Simulation summary

Q: What does HSE06 hybrid DFT give for a H interstitial paired with Ta on the Hf site (H_i–Ta_Hf) in monoclinic HfO2 in P2_1/c (charge +1, spin 1/2, about C1 symmetry, nucleus: Hf with 7 O at 2.04 to 2.24 Å, 3.37 Å from the atom with the most spin) (remark: hardly checked against measurements for such a metal; this charge is never the stable one; the isotropic part lacks core polarization)?
A: The ¹⁷⁷Hf isotropic hyperfine parameter a_iso is 23.1 MHz and the ¹⁷⁷Hf anisotropic hyperfine parameter b (A∥ = a + 2b) is -0.52 MHz.